Computed values

Calculations on a B atom (in B2H6; bonded to 4 H) of reacted B2H6 (rearranged) on p(2×2) asymmetric-dimer reconstruction of clean Si(100) (surface coverage 0.85 nm⁻²) with PBEsol ΔSCF on r2SCAN+rVV10 geometries (remark: its lab check passed, but had no case like this; other products may be lower) yield a core-level B 1s binding energy (from the vacuum level of the adsorbate-free surface, calibrated to one measured line) of 194.36 eV.
With PBE0-D3(BJ) on r2SCAN+rVV10 geometries, we obtain for one CH4 molecule in organosilicate glass (SiCOH) with two methyl groups to three Si (modelled as Si27C18O45H54) (remark: not checked against measurements; the glass is a bond-switching model; in some cells the gas only turns or shifts at the saddle, or one of the path's saddles is unconfirmed, so the barrier may be too low, or a lower path may be missing, or the top is approximate, as no saddle converged, or what the saddle joins is unconfirmed, or the barrier is only a lower bound for its path) a barrier to permeation (highest point of the easiest path through the glass, relative to the free gas, median over 5 cells) of 0.15 eV and a barrier to diffusion (highest point of the easiest path through the glass, relative to the lowest site, median over 5 cells) of 0.41 eV.
With PBEsol ΔSCF on r2SCAN+rVV10 geometries, we obtain for a Si atom (in ClHSi; bonded to H and Cl, and to 2 N of the surface) of the adsorbed product of the step N-H* + N-SiHCl2* → (N)2SiHCl* + HCl (earlier: SiHCl3 binds at N-H and loses Cl as HCl) on β-Si3N4(0001) with 6.0 NH2 and 6.0 NH per nm² (coverage 0.67 per nm²) (remark: not checked against measurements; the product may have lower forms) a core-level Si 2p3/2 binding-energy shift (relative to Si bonded to H and 3 Cl in gaseous SiHCl3) of -4.06 eV.
Calculations on F_O in low-density a-InGaZnO4 (5.53 g/cm³) (O site originally coordinated by Ga (1.87 Å) and three In (2.11, 2.24 and 2.42 Å)) with HISS (remark: a learned potential made the glass; not checked against measurements; one site in one model; includes a lasting rearrangement of the glass) yield a reaction energy of filling the O vacancy (negative if favourable) (from ½F2, charge 0 when empty and +1 when filled, Fermi level at the conduction band minimum) of -4.44 eV and a reaction energy of filling the O vacancy (negative if favourable) (from ½F2, charge +2 when empty and +1 when filled, Fermi level at the conduction band minimum) of -5.42 eV.
Calculations on the aqueous cleavage of the Si-Si bond of SiH(OSiH3)(SiH3)-SiH3 (a cluster model of silicon's native oxide) by F⁻ (extra explicit waters: 3, etchant: 1 M, mechanism: associative) with r2SCAN-D4/SMD//B3LYP-D4 (remark: this method missed its lab check; no saddle was found, so a constrained structure stands in for it) yield a Gibbs energy of the first transition state relative to the separated reactants (Si-F forms, 25 °C) of 44.2 kJ/mol, a Gibbs energy of the second transition state relative to the separated reactants (Si-Si breaks, 25 °C) of 67.3 kJ/mol and a Gibbs energy of the third transition state relative to the separated reactants (Si-O forms, 25 °C) of 69.0 kJ/mol.
Calculations on the gas-phase reaction GeCl3(acac) → GeCl3 + acac (acac: acetylacetonato) with a collision-limit estimate on ωB97M-V//PBE0-D3(BJ) (remark: not checked against measurements) yield a log10 of an upper bound on the high-pressure rate constant in s⁻¹ (200 °C) of -10.9, a log10 of an upper bound on the high-pressure rate constant in s⁻¹ (300 °C) of -5.4 and a log10 of an upper bound on the high-pressure rate constant in s⁻¹ (400 °C) of -1.5.
With r²SCAN, we obtain for C substituting for Si at the coincidence interface of tetragonal WSi2(110) with Si-terminated 3C-SiC(111) (solute at the most compressed of the Si sites, 0.71 nm² of interface per solute, matching 4:9 surface unit cells, rotated 0.2°, SiC at -1.7% and -2.5% strain) (remark: not checked against measurements; an idealized interface, with no sites tried inside the SiC; a lower, rearranged form isn't counted) a segregation energy from a substitutional site in bulk WSi2 (negative if bound) of -0.41 eV.
Calculations on surface-bound atomic boron on molybdenum (110) (1.8 × 10¹⁴ B atoms/cm², lowest-energy position) with rev-vdW-DF2 yield a height of B above the clean surface's top atoms of 1.27 Å, a distance from B to the nearest Mo of 2.09 Å and a Bader charge of B of -0.62 e.
Calculations on the P21/c monoclinic phase of Hf0.5Zr0.5O2 with Sn dopants occupying 6.25% of cation sites (polar-phase (111) in-plane lattice, ε∥ = 0%, this phase in its lowest-energy epitaxial orientation, single quasirandom Hf15Zr15Sn2O64 supercell) with LDA (remark: not checked against measurements; the monoclinic phase is strongly distorted) yield a mean static permittivity (at fixed strain) of 23.4, a static permittivity normal to the film (at fixed strain, with its long axis at about 55° to the film's normal, its twofold axis at about 55° to the film's normal and the normal within its acute angle) of 20.8, a mean optical permittivity of 5.10, a lowest principal static permittivity (at fixed strain) of 16.0, a middle principal static permittivity (at fixed strain) of 22.3 and a highest principal static permittivity (at fixed strain) of 32.1.
With HSE06 on r2SCAN+rVV10 geometries, we obtain for polar orthorhombic (Pca21) Hf0.5Zr0.5O2 with La on 6.25% of the cation sites, Y on 6.25% of the cation sites and compensating vacancies on 3.12% of the O sites (stress-free, one quasi-random Hf14Zr14La2Y2O62 cell, lowest unconstrained path found for polarization reversal in 32 formula units) (remark: not checked against measurements; the saddle is unconfirmed) a switching barrier of 70.2 meV per formula unit.
Calculations on [Zn(C4H4O6)(OH)(H2O)3]- (solvent: water) (distorted trigonal bipyramidal, singlet, ligand bound by 1 carboxyl O, protonated at alcohol O ×2; ligand, in any protonation state: L-tartrate) with B3LYP-D4/C-PCM with no outer waters yield a bond length from Zn to the ligand's carboxyl O of 2.029 Å, a bond length from Zn to hydroxide of 1.908 Å, a shortest bond length from Zn to water of 2.100 Å and a longest bond length from Zn to water of 2.225 Å.
Calculations on the gas-phase dissociative ionization e⁻ + CF3COOH → CF3 + HOCO⁺ + 2 e⁻ (parent molecule: trifluoroacetic acid) with ωB97M-V//ωB97X-D3(BJ) yield a thermochemical threshold energy at 0 K of 11.89 eV.
With HSE06 on r2SCAN geometries, we obtain for an In atom (bonded to 6 O; 3.89 Å from the defect) at an O vacancy holding one H (charge -1; as H on metal; the missing O was bonded to 2 In and 2 Ga; nearest metals Ga at 2.0 Å, In at 2.2 Å, In at 2.4 Å, Ga at 2.5 Å and Ga at 3.3 Å) in amorphous In-Ga oxide (In:Ga = 3:1) (remark: such values missed their lab check, which had only other elements; a learned potential made the glass; it may ionize in a larger cell; metals trap two of the electrons, and in HSE06 such forms are almost never as stable as charge +1; includes a lasting rearrangement of the glass) a quadrupole coupling C_Q of ¹¹⁵In of 140 MHz.
With HSE06, we obtain for Ge on Si's site next to interstitial H in 4H-SiC (P63mc) (4H polytype, charge 0, spin 1/2, on the quasi-cubic site of Si, about Cs symmetry, nucleus: Si with 4 C at 1.87 to 1.89 Å, 3.97 Å from the atom with the most spin, mean of 2 alike) (remark: this charge is never the stable one; the isotropic part lacks core polarization) a principal ²⁹Si hyperfine value (smallest in size) of -26.5 MHz, a principal ²⁹Si hyperfine value (middle in size) of -26.7 MHz and a principal ²⁹Si hyperfine value (largest in size) of -36.0 MHz.
With r2SCAN ΔSCF on r2SCAN+rVV10 geometries, we obtain for a surface O atom (bonded to H and Si, and to Ga of the adsorbate; donating an H bond to O; level with the adsorbate-free surface's top heavy atom) beside intact adsorbed GaEt3 on OH-terminated α-cristobalite SiO2(101) bearing 4.9 single Si–OH groups per square nanometer (surface coverage 0.61 nm⁻²) (remark: its lab check passed, but had no case like this) a core-level O 1s binding energy (from the vacuum level of the adsorbate-free surface, calibrated to one measured line) of 538.73 eV, a core-level O 1s binding-energy shift (relative to the substrate's own line) of 0.76 eV, an initial-state part of the O 1s shift (relative to the substrate's own line) of 0.65 eV and a final-state (screening) part of the O 1s shift (relative to the substrate's own line) of 0.11 eV.
With PBEsol on r2SCAN geometries, we obtain for glide on (111) with slip vector 1/2[1-10] in cubic AlAs (aluminium arsenide) (F-43m, cubic) (cut through the narrowly spaced double layer, i.e. the glide set) (remark: not checked against measurements) a unstable stacking fault energy (also relaxed sideways) of 1296 mJ/m².
Calculations on Mo in an interstitial position (Mo_i) in t-zirconium(IV) oxide with r²SCAN (remark: this charge state isn't settled) yield a Bader charge of the Mo atom (defect charge +6) of 2.67 e, a Bader charge of the Mo atom (defect charge +5) of 2.40 e, a Bader charge of the Mo atom (defect charge +3) of 1.82 e and a Bader charge of the Mo atom (defect charge +2) of 1.53 e.
Calculations on the reaction of H2O with SiH3(GeH3) in water to give SiH2(OH)(GeH3) and H2 (pure water as a continuum only, non-dissociated solutes at 1 mol/L) with DLPNO-CCSD(T)/CBS//B3LYP-D4 plus ωB97M-V/SMD solvation (remark: checked against only a few measurements) yield a Gibbs energy of reaction at 25 °C of -48.7 kJ/mol.
With r2SCAN+rVV10, we obtain for F/m-HfO2(001) (bare surface) (coverage of 0.95 nm⁻²) (remark: the surface is metastable, as it has a lower form; a bond of the surface opens) a net Bader charge on the adsorbate of -0.77 e, a vacuum level shift on adsorption of 0.28 eV and a magnitude of the adsorbate's Hirshfeld spin moment of 0.00 μB.
Calculations on the gas-phase dissociative electron attachment e⁻ + AuCl(PMe3) → Au(PMe3)⁻ (as loosely held pieces) + Cl with ωB97M-V//ωB97X-D3(BJ) (remark: not checked against measurements) yield a thermochemical threshold energy at 0 K of 3.65 eV.
With HSE06, we obtain for Pca2₁ ZrO2 with 6.25% Ti on the cation sites (cell and ions relaxed to zero stress, single Zr30Ti2O64 SQS cell, single-domain state, 1 along the long axis, 3 along P measured from the fluorite phase) (remark: not checked against measurements) an elastic constant C44 of 84 GPa, an elastic constant C55 of 67 GPa and an elastic constant C66 of 111 GPa.
Calculations on cation-codoped polar orthorhombic HfO2 containing La (6.25% of cation sites) and Nb (6.25% of cation sites) ((001) thin film under 0% biaxial strain, one quasirandom Hf28La2Nb2O64 supercell) with PBEsol (remark: not checked against measurements) yield a mean static permittivity (at fixed strain) of 24.9, a static permittivity normal to the film (at fixed strain) of 25.1, a mean optical permittivity of 5.27, a static permittivity along the long axis a (at fixed strain) of 21.9, a static permittivity along b (at fixed strain) of 27.8 and a static permittivity along the polar axis c (at fixed strain) of 25.1.
With ωB97M-V//r2SCAN+rVV10, we obtain for the ligand transfer O* + Hhfac → O-H* + hfac*, which hands hfac to a top Al atom (originally bonded to 3 O) on pristine α-Al2O3(0001) (1.37 nm² surface cell) (remark: not checked against measurements; a barrierless path may exist; a higher saddle may lie on the way; a lower path may exist; the saddle covers only a later part of the step; the saddle may be that of another motion) an activation barrier (from the start of the path) of 0.60 eV, a transition-state energy (relative to the separated reactants) of -2.23 eV and an overall barrier (largest rise from any state to a later one) of 0.60 eV.
With r²SCAN, we obtain for substitutional N on the O site paired with substitutional F on the O site (N_O–F_O) in cubic yttrium sesquioxide (charge 0, C1 symmetry, local vibrational mode: the only one) (remark: its lab check passed, but had no case like this; may lie within the host's longitudinal optical band) a harmonic wavenumber of 653 cm-1 and a harmonic wavenumber (¹⁵N in place of ¹⁴N at the defect's N) of 639 cm-1.
With r²SCAN, we obtain for F in an interstitial position (F_i) in cubic NiAl (nickel monoaluminide) (Pm-3m, cubic) (F absorbed from F2 gas into its preferred site, coordinated to 2 Al and 2 Ni) (remark: not checked against measurements) a solution energy (without zero-point energy) of 0.12 eV and a solution energy (with zero-point energy) of 0.15 eV.
Calculations on an O atom (neighbours Zn at 1.94 Å (which has 3 O), Zn at 2.06 Å (4 O), In at 2.11 Å (5 O), In at 2.22 Å (5 O); 2.9 Å from the defect) at an O vacancy (charge +1; the missing O was bonded to 1 In and 3 Zn; nearest metals Zn at 1.9 Å, Zn at 2.0 Å, Zn at 2.4 Å, In at 2.6 Å and Zn at 3.1 Å) in amorphous In-Zn oxide (In:Zn = 1:3) with HSE06 on r2SCAN geometries (remark: not checked against measurements; a learned potential made the glass; it may ionize in a larger cell; this form is never the stable one in HSE06) yield an isotropic ¹⁷O hyperfine coupling of -52.0 MHz, a principal ¹⁷O hyperfine value (smallest in size) of -46.3 MHz, a principal ¹⁷O hyperfine value (middle in size) of -46.3 MHz and a principal ¹⁷O hyperfine value (largest in size) of -63.3 MHz.
Calculations on the aqueous equilibrium C3H8NO2⁺ ⇌ C3H7NO2 + H⁺ (ligand, in any protonation state: L-alaninate) with ωB97M-V/SMD//B3LYP-D4 with 12 explicit outer waters (remark: the method's mean absolute error on like measurements is 1.1 log units) yield a pKa at 25 °C of 1.8 and a standard Gibbs energy of reaction at 25 °C of 10.3 kJ/mol.
Calculations on the CH2CH2CH2CH2CH2 ring adsorbed on Ru(0001) with optB88-vdW//rev-vdW-DF2 (remark: the same calculation in rev-vdW-DF2 missed its lab check on binding energies) yield a harmonic free energy of adsorption at 10 Pa (200 °C) of 0.45 eV, a harmonic free energy of adsorption at 10 Pa (300 °C) of 0.69 eV and a harmonic free energy of adsorption at 10 Pa (400 °C) of 0.93 eV.
With rev-vdW-DF2//r2SCAN+rVV10, we obtain for In(acac)3 adsorbed on bare β-Ga2O3(010) (adsorbed as the whole molecule, 0.49 per square nanometre) (remark: not checked against measurements; partly dissociated, with a bond stretched by over 18%; the surface is metastable, as it has a lower form) an adsorption energy (negative if bound) of -4.64 eV.
With r²SCAN, we obtain for an O atom (bonded to 1 In, 1 Ga and 2 Zn; 2.61 Å from the defect) at interstitial H (charge -1; as a hydroxyl; nearest metals Zn at 2.5 Å, Ga at 2.6 Å, Zn at 2.6 Å, Zn at 2.6 Å and In at 2.7 Å) in amorphous In-Ga-Zn oxide (In:Ga:Zn = 3:1:2) (remark: such values missed their lab check; a learned potential made the glass; it may ionize in a larger cell; metals trap two of the electrons, and in HSE06 such forms are almost never as stable as charge +1; includes a lasting rearrangement of the glass) a quadrupole coupling C_Q of ¹⁷O of 2.71 MHz and a field-gradient asymmetry η of 0.27.
Calculations on the silicon–hafnium neutral-atom pair in isolation (putative electronic ground state) with scalar-relativistic r2SCAN yield a highest occupied orbital energy (2 Å apart) of -4.82 eV and a highest occupied orbital energy (2.2 Å apart) of -4.66 eV.
With PBEsol (partly with r2SCAN force constants) + T-matrix and Boltzmann transport, we obtain for substitutional Cr (Cr_Ge) in Ge (germanium) (q = -1, S = 3/2, without phonon–carrier scattering, n_def = 1×10²⁰ cm⁻³) (remark: the same calculation in r2SCAN missed its lab check on dopants that give free carriers; leaves out scattering by the defect's spin or reorientation; from a small supercell, whose images affect the defect strongly; the host's gap nearly or wholly closes in this functional) a reduction of the lattice thermal conductivity at 300 K of 61 % and an added thermal resistivity at 300 K of 31 m K/kW.